First-principles data

* oxygen vacancy with an added fluorine atom near the interface of SiO$_{2}$ deposited on the polar faces of Al$_{0.25}$Ga$_{0.75}$N, 1.0 Å into the amorphous SiO2 from interface 1, the metal face, (0001), of Al0.25Ga0.75N against SiO2: HSE06 (remark: one site in one model; includes a wider rearrangement of the stack; not checked against measurements) binding energy with respect to free atomic fluorine (positive if favorable) for a Fermi level at the Al$_{0.25}$Ga$_{0.75}$N valence band edge 4.54 eV, binding energy relative to an isolated F atom with the Fermi level at midgap of Al$_{0.25}$Ga$_{0.75}$N (positive = bound) 6.40 eV
* monoclinic HfO2 in P21/c, Zr on Hf's site next to interstitial N, charge +3, atom: N with 3 O at 1.40 to 1.44 Å, 1 Zr at 2.36 Å and 2 Hf at 2.82 to 2.85 Å, part of the defect: HSE06 ΔSCF on r2SCAN geometries (remark: such values missed their lab check) ΔE$_{B}$(N 1s) relative to N_O (q = -1) 9.83 eV
* Co substituting for Si at the (011) twin boundary in MnP-type NiSi, 1.51 solute atoms per nm²: PBEsol (remark: not checked against measurements; the solute's site lies off the boundary plane) lowest segregation energy relative to the same kind of site in bulk NiSi (negative if bound) 0.14 eV
* alpha-Al$_{2}$O$_{3}$ in R$\bar{3}$c, No. 167, Co$_\text{Al}$ defect, charge +1, spin 1/2, about C3 symmetry: r2SCAN on HSE06 geometries integrated spin density summed over all Al sites 0.01 electrons, integrated spin density summed over all Co sites 0.89 electrons, integrated spin density summed over all O sites 0.10 electrons
* GaAs, C$_\text{As}$–S$_\text{As}$ pair, charge 0, Cs symmetry, atom: the defect's C, with 4 Ga as neighbours: r2SCAN on-site force constant along the stiffest axis (all other atoms fixed) 14.1 eV/Å², on-site force constant along the intermediate principal axis (all other atoms fixed) 13.3 eV/Å², smallest eigenvalue of the on-site force-constant matrix with all other atoms held fixed 12.1 eV/Å²
* Fe/Ru(0001) (single adatom, B step, triangular microfacet): r2SCAN+rVV10 (remark: this method missed its lab check on metal adatoms; the program warned about an electronic state; the slab's magnetism may be an artefact) adatom adsorption energy at the lower step edge, referenced to the isolated atom (negative if bound) -4.916 eV
* non-crystalline In-Zn oxide of metal composition In:Zn = 1:5, Zn atom (with a share of the trapped electrons; neighbours O at 1.92, 1.95 and 2.29 Å; nearest metal Zn at 2.43 Å; 2.55 Å from the defect) at interstitial H (charge -1; as a hydroxyl; nearest metals Zn at 2.4 Å, Zn at 2.4 Å, Zn at 2.5 Å, Zn at 2.6 Å and Zn at 2.6 Å): LAK on r2SCAN geometries (remark: such values missed their lab check; a learned potential made the glass; it may ionize in a larger cell; metals trap two of the electrons, and in HSE06 such forms are almost never as stable as charge +1; includes a lasting rearrangement of the glass) ⁶⁷Zn quadrupole coupling C_Q (eQV_zz/h) 34.4 MHz, quadrupole asymmetry parameter η 0.51
* single copper adatom at an A-type step, with its square microfacet, on Au(111): RPBE adsorption energy difference between the foot of the step and the terrace (step minus terrace, negative if the step is favored) -0.586 eV
* GaF3(01-12) at its sixfold site, reaction Ga* + 3 F* + 3 Sn(acac)2(g) → Ga vacancy + Ga(acac)3(g) + 3 SnF(acac)(g) at a top Ga atom (originally bonded to 6 F), 2.01 nm² cell: rev-vdW-DF2//r2SCAN+rVV10 (remark: r2SCAN+rVV10 missed its lab check on which materials etch) overall reaction energy, normalized per atom removed 1.94 eV
* α-cristobalite SiO2(101) with 4.9 single silanols per nm², band of the Si-O stretch of OH bonded to Si (mixed with the bend of OH bonded to Si; motion of the slab's own bonds; the lower in wavenumber of 2 such; 3 modes per cell) at the reacting site before the step O-H* + Hf(MeCp)2Me(OMe) → O-Hf(MeCp)2Me* + MeOH, 1.6 nm² cell: rev-vdW-DF2 average length of the stretching bonds 1.645 angstrom
* hydrogenated amorphous silicon-carbon alloy (a-SiC:H) with 42 at.% H (model composition Si$_{40}$C$_{44}$H$_{60}$), reaction Si-H + HBr → Si-Br + H2 of one molecule with one Si-H bond, mean over 3 typical bonds: r2SCAN on r2SCAN+rVV10 geometries (remark: the same calculation in r2SCAN+rVV10 missed its lab check on reaction energies; the glass is a bond-switching model; at some sites it includes a lasting rearrangement of the glass) ΔE$_{r}$ (free gas + empty glass → reacted glass + free gaseous byproduct, < 0 if favorable) 0.12 eV
* monoclinic ZrO2 in P21/c, Cl on O's site next to Sc on Zr's site, charge +1, spin 1/2, on the O site with 3 Zr at a mean 2.09 Å, about C1 symmetry, nucleus: Zr with 7 O at 2.04 to 2.27 Å, 2.18 Å from the atom with the most spin: HSE06 (remark: this charge is never the stable one; the isotropic part is numerically unsure by about 3 MHz; the isotropic part lacks core polarization) ⁹¹Zr principal hyperfine coupling constant of smallest magnitude 8.14 MHz, intermediate-magnitude principal value of the ⁹¹Zr hyperfine tensor 8.69 MHz, ⁹¹Zr principal hyperfine coupling constant of largest magnitude 10.1 MHz
* amorphous In-Ga oxide (In:Ga = 1:5), Ga atom (bonded to 5 O and 1 H; to 6 O without the defect; 2.19 Å from the defect) at an O vacancy holding one H (charge -1; as H on metal; the missing O was bonded to 3 Ga; nearest metals Ga at 2.0 Å, Ga at 2.2 Å, Ga at 2.2 Å, Ga at 3.4 Å and In at 3.5 Å): r2SCAN (remark: not checked against measurements; a learned potential made the glass; it may ionize in a larger cell; metals trap two of the electrons, and in HSE06 such forms are almost never as stable as charge +1; without the cell's charged background, about 0.2 eV higher per unit of positive charge; with the core hole its sign may differ) initial-state Ga 1s binding energy relative to the average for gallium in the defect-free film -0.28 eV, initial-state ΔBE(Ga 1s) vs. the same atom without the defect 0.39 eV
* SiH3SiHSiH3 adsorbed on Si-terminated IrSi(011) (axes b < a < c) precovered with 8.9 Cl per nm², 1.57 nm² cell: optB88-vdW//rev-vdW-DF2 (remark: the same calculation in rev-vdW-DF2 missed its lab check on clean surfaces; the layer rearranges into a higher form than its reference, and a lower one may exist; an adsorbate has partly split; an adsorbed state may be short-lived) change in adsorption energy relative to the clean surface (positive = weaker binding) 1.61 eV
* β-Ga2O3 in C2/m, Li on Ga's site next to Si on Ga's site, charge +1, spin 1, on the Ga site with 4 O at a mean 1.84 Å and the Ga site with 4 O at a mean 1.84 Å, about C1 symmetry, nucleus: O with 2 Ga at 1.90 to 2.01 Å and 1 Li at 1.95 Å, 2.95 Å from the atom with the most spin: DD-PBE0 on HSE06 geometries isotropic ¹⁷O hyperfine constant A$_{iso}$ -30.6 MHz, ¹⁷O anisotropic hfi parameter (A∥ − a)/2 -64.0 MHz, quadrupolar coupling constant χ of oxygen-17 -12.7 MHz, local spin population from Voronoi analysis 0.842 electrons
* TaN in Fm$\bar{3}$m, No. 225, unsupported 1.09-nm-thick nanosheet with (110) faces, made, 7 atomic layers: PBEsol on rescaled r2SCAN geometries (remark: this method missed its lab check on elements' work functions) electron work function 4.17 eV
* gaseous GaMe3(SMe2), name: (dimethyl sulfide)trimethylgallium: binary-encounter-Bethe (BEB) theory on G0W0 levels//ωB97X-D3(BJ) (remark: not checked against measurements) electron energy at the ionization cross section maximum 70 eV
* bare Ta(110), ordered monolayer of the phosphonic acid C11H23O3P (R-PO(OH)2 → RPO3H* + ½ H2, R = undec-10-enyl), 3.72 molecules per nm², 2 per cell: r2SCAN+rVV10 on rev-vdW-DF2 geometries (remark: this kind of calculation missed its lab check; such changes were mostly too negative) work function shift ΔΦ on coating -2.28 eV
* wurtzite Al0.67Sc0.33N with Mg on 8.33% of the cation sites and Si on 8.33% of the cation sites, stress-free, one quasi-random Al24Sc16Si4Mg4N48 cell, lowest unconstrained path found for polarization reversal in 48 formula units: LDA (remark: not checked against measurements) energy barrier for polarization reversal 59.9 meV per formula unit
* β-Si3N4(0001) with 6.0 NH2 and 6.0 NH per nm², band of the Mo-N stretch of N bonded to Mo and Si (mixed with the twist of NH2 bonded to two Si; Si-N stretch of N bonded to Mo and Si; one mode per cell) at the reacting site after the step N-MoF5* + N2H4 → N-MoF4(NHNH2)* + HF (earlier: MoF6 binds at N-H and loses F as HF; one surface proton had also moved), 1.5 nm² cell: PBEsol (remark: not checked against measurements; the product may have lower forms) infrared intensity per cell for polarization perpendicular to the surface 180 km/mol
* clean Pt(111) surface, band of the symmetric Mo-Cl stretch of Cl bonded to Mo (one mode per cell) at the reacting site after the step MoO2Cl2 → MoOCl2* + O*, 1.1 nm² cell: PBEsol (remark: the product may have lower forms) average length of the stretching bonds 2.265 angstrom
* V_As–2F complex near the Al$_{2}$O$_{3}$/cation-terminated In$_{0.5}$Ga$_{0.5}$As(001) interface, 2.0 Å into the In0.5Ga0.5As from interface 1, the upper cation-terminated (001) face of In0.5Ga0.5As against Al2O3: HSE06 (remark: one site in one model; includes a wider rearrangement of the stack; not checked against measurements) passivation energy gain relative to 2 free F atoms (positive = bound), for charge +1 both with and without the added atoms 9.02 eV, passivation energy gain relative to 2 free F atoms (positive = bound), for charge 0 both with and without the added atoms 8.49 eV, passivation energy gain relative to 2 free F atoms (positive = bound), for charge -1 both with and without the added atoms 8.68 eV, E$_{bind}$ (positive = bound) referenced to 2 F atoms in vacuum, E$_{F}$ = E$_{V}$ of In$_{0.5}$Ga$_{0.5}$As 9.02 eV, binding energy of 2 F atoms with respect to free atoms, positive for bound, Fermi level at the middle of the In$_{0.5}$Ga$_{0.5}$As band gap 9.02 eV, E$_{bind}$ (positive = bound) referenced to 2 F atoms in vacuum, E$_{F}$ = E$_{C}$ of In$_{0.5}$Ga$_{0.5}$As 9.02 eV
* V_O–2H complex near the interface of m-HfO$_{2}$(001) on a-SiO$_{2}$, 0.2 Å into the monoclinic HfO2 from interface 1: HISS (remark: one site in one model; not checked against measurements) passivation energy gain relative to 2 free H atoms (positive = bound), for charge 0 both with and without the added atoms 5.61 eV, passivation energy gain relative to 2 free H atoms (positive = bound), for charge -1 both with and without the added atoms 5.58 eV, passivation energy gain relative to 2 free H atoms (positive = bound), for charge -2 both with and without the added atoms 6.26 eV, binding energy (positive if bound) relative to 2 free H atoms (Fermi level at the CBM of monoclinic HfO2) 6.26 eV
* non-crystalline Ga-Zn oxide of metal composition Ga:Zn = 2:1, Ga atom (neighbours O at 1.80, 1.81, 1.90 and 1.96 Å; nearest metal Zn at 2.89 Å; 4.81 Å from the defect) at an O vacancy (charge +1; the missing O was bonded to 2 Ga and 1 Zn; nearest metals Ga at 1.7 Å, Zn at 2.3 Å, Ga at 3.1 Å, Ga at 3.3 Å and Ga at 3.4 Å): r2SCAN (remark: not checked against measurements; a learned potential made the glass; it may ionize in a larger cell; this method's Ga and In couplings were 30 to 70% too small in two measured radicals; the isotropic part lacks core polarization; this form is never the stable one in HSE06) isotropic average Tr(A)/3 of the ⁶⁹Ga hyperfine tensor 67.2 MHz, smallest-magnitude principal value of the ⁶⁹Ga hyperfine tensor 66.2 MHz, ⁶⁹Ga HFC tensor principal value of intermediate magnitude 66.4 MHz, ⁶⁹Ga hyperfine coupling A$_{zz}$ (largest-magnitude principal value) 69.2 MHz